{"formula": "Zn2Ga2Al3", "sg": "P-1", "case": "neutral Ga vacancy, 28-atom cell", "xc": "DFT (PBEsol)", "density of states within about 0.4 eV of the Fermi level [states/eV per atom]": 0.376}
{"formula": "Cs2Mn3Se4", "sg": "Ibam, No. 72", "case": "manganese-site bismuth (BiMn) (site 1 of 2), 1 in 12", "xc": "DFT (r2SCAN)", "remark": "not the ground state", "substitution energy [eV]": 2.4}
{"formula": "CaSc2In3", "sg": "P4/mmm, No. 123", "case": "calcium-site barium (BaCa), 1 in 4", "xc": "HSE12s", "density of states within about 0.4 eV of the Fermi level [states/eV per atom]": 0.541}
{"formula": "beta-W-type Nb3In", "case": "indium-site gallium (GaIn), 1 in 8", "xc": "DFT (PBEsol)", "substitution energy [eV]": -0.8}
{"formula": "CoNi2Cu3Al6", "sg": "Cmmm, No. 65", "case": "neutral nickel-on-copper antisite defect (NiCu) (next to 8 Al, 3 Cu and 3 Ni), 24-atom cell", "xc": "HISS", "density of states within about 0.4 eV of the Fermi level [states/eV per atom]": 0.203, "spin polarisation near the Fermi level [%]": -16.94, "net spin moment of the cell [μB]": 3.227, "largest spin moment on one atom [μB]": 1.577}
{"formula": "Mo3Al8", "sg": "C2/m, No. 12", "case": "molybdenum-site tungsten (WMo) (11-fold site), 1 in 9", "xc": "mBEEF", "remark": "doubtful: it includes the strain energy of another functional's geometry", "substitution energy [eV]": 0.6}
{"formula": "Cs4IrS2O2", "sg": "P-1", "xc": "WC", "density of states within about 0.4 eV of the Fermi level [states/eV per atom]": 0.528, "spin polarisation near the Fermi level [%]": 42.95, "largest spin moment on one atom [μB]": 0.360}
{"formula": "Ga4B2As5Sb", "sg": "P3m1, No. 156", "case": "neutral boron monovacancy (VB) (site 1 of 2), 36-atom cell", "xc": "DFT (LDA)", "net spin moment of the cell [μB]": 0.972, "largest spin moment on one atom [μB]": 0.070}
{"formula": "Ti2TaMo6", "sg": "C2/m, No. 12", "case": "(010)-oriented surface, 19.8 Å film", "xc": "EAM (force field)", "surface energy [J/m2]": 2.2}
{"formula": "Ag7Cu", "sg": "P4/mmm, No. 123", "case": "neutral silver monovacancy (VAg) (site 2 of 4), 32-atom cell, Cu-rich", "xc": "DFT (r2SCAN)", "formation energy [eV]": 0.9}
{"formula": "Sr2Zr3O8", "sg": "C2/m, No. 12", "case": "(110)-oriented surface, 5.6 Å film", "xc": "DFT (r2SCAN)", "electron affinity [eV]": 1.7}
{"formula": "LaCuHf2N4", "sg": "Cmcm, No. 63", "xc": "DFT (r2SCAN)", "formation energy [eV/atom]": -1.5}